Simulation summary

| Crystal | Symmetry | Functional | Remark | Result |
|---|---|---|---|---|
| tetragonal KTaN2 | I-42d, no. 122 | DFT (PBEsol) | - | hole mass (harmonic mean over directions) 0.947 m_e; shear modulus (Hill average) 28.69 GPa; Young's modulus (Hill average) 73.72 GPa; elastic constant C11 113.7 GPa; elastic constant C12 24.45 GPa |
| cubic LiScRhAs | F-43m, no. 216 | r2SCAN meta-GGA | - | hole mass (harmonic mean over directions) 0.273 m_e |
| tetragonal AgCd2GaSe4 | I-42m, no. 121 | DFT (PBEsol) | - | hole mass (harmonic mean over directions) 0.121 m_e; shear modulus (Hill average) 16.96 GPa; Young's modulus (Hill average) 46.18 GPa; elastic constant C11 70.40 GPa; elastic constant C12 49.43 GPa; elastic constant C13 48.82 GPa |
| LiZrRhSn | F-43m | MVS | doubtful | hole mass (harmonic mean over directions) 0.935 m_e |
| monoclinic KAgAcScSe4 | P2/m, no. 10 | EV93 | doubtful | hole mass (harmonic mean over directions) 0.473 m_e |
| rhombohedral Sr4N2HI | R-3m, no. 166 | optB88-vdW | doubtful | hole mass (harmonic mean over directions) 3.021 m_e |
| tetragonal BaNaN | I4mm, no. 107 | OFR2 | - | hole mass (harmonic mean over directions) 0.574 m_e |
| rhombohedral Sr2NF | R-3m, no. 166 | mBJ | doubtful | hole mass (harmonic mean over directions) 4.481 m_e |
| cubic MgTiF6 | Fm-3m, no. 225 | DFT (PBEsol) | doubtful | hole mass (harmonic mean over directions) 3.067 m_e |
| monoclinic Cs3KAu2As2 | Pm, no. 6 | DFT (PBEsol) | - | hole mass (harmonic mean over directions) 1.464 m_e; shear modulus (Hill average) 7.11 GPa; Young's modulus (Hill average) 18.91 GPa; highest zone-centre vibration of the computed cell 209.1 cm⁻¹; Poisson's ratio (Hill average) 0.330; longitudinal speed of sound in a polycrystal 2.153 km/s |
| monoclinic PbCd3S4 | Cm, no. 8 | r2SCAN meta-GGA | - | hole mass (harmonic mean over directions) 0.925 m_e |
| Zn2SbBr | P-4m2 | TASK | - | hole mass (harmonic mean over directions) 0.347 m_e |